Simulation summary

hybrid DFT (HSE06) gives the (001) surface of CsI4 (space group P21/c) (5.1 Å film) an ionization energy of 6.42 eV.
DFT (r2SCAN) predicts that the (0 0 1) surface plane of lanthanum scandate (LaScO3) (space group P2_1/m, no. 11) (6.4 Å film) has an ionization energy of 5.40 eV.
BLYP gives a titanium dopant on a chromium site (Ti_Cr) in a sheet of chromium triiodide (CrI3) (1 in 8) an ionization energy of 4.86 eV.
HSE12s gives a two-dimensional crystal of LiO2Cl (space group P4_2/ncm, no. 138) (3 layers) an ionization energy of 5.99 eV.
BLYP+D3(BJ) gives the (010) surface of CsLiCdO2 (space group P-1) (5.6 Å film) an ionization energy of 3.22 eV.
DFT (PBEsol) predicts that the (001) surface of cotunnite-type MnF2 (space group Pnma) (13.7 Å film) (remark: not the ground state) has an ionization energy of 5.47 eV.
mBEEF gives the (001) surface of IrAsTe (space group P213) (15.4 Å film) an ionization energy of 5.22 eV.
DFT (r2SCAN) predicts that the (11-20) surface of MgHg3SeTe3 (space group R3m) (6.8 Å film) has an ionization energy of 5.36 eV.